Simulation summary

r²SCAN run on RuSi (ruthenium monosilicide) (space group Pm-3m, #221), tensile axis ∥ [221], all other σ_ij = 0 finished: volume strain ε_V in tension at ε = 1% = 0.3 %, volume strain ε_V in tension at ε = 2.5% = 0.8 %, volume strain ε_V in tension at ε = 5% = 1.8 %
transition-state theory on RPBE with PBEsol's prefactor run on Sb/Rh(111) (single adatom, B step, triangular microfacet) (remark: the same calculation in r2SCAN+rVV10 missed its lab check on barriers) finished: jump rate per path parallel to the step at its foot, 25 °C = 950 s⁻¹, jump rate per path parallel to the step at its foot, 100 °C = 69000 s⁻¹, jump rate per path parallel to the step at its foot, 250 °C = 9.1e+06 s⁻¹, jump rate per path parallel to the step at its foot, 400 °C = 1.4e+08 s⁻¹